DFT results

Compound, Symmetry, Case, Theory, Result
monoclinic LaAg, No. 11, treated as non-magnetic, r²SCAN, ρ 7.17 g cm⁻³; E_coh per atom 3.66 eV atom⁻¹; DOS at EF 0.715 per eV per atom
orthorhombic Ni3Pd5Te, No. 38, "double counting: fixed, bands: r2scan, kelvin: 600", "r²SCAN+DMFT at 600 K with a fixed double counting, paramagnetic", charge gap of the paramagnetic DMFT solution 0.0 eV; largest equal-time local moment ⟨m_z²⟩^(1/2) from dynamical mean-field theory (DMFT) 1.04 μ_B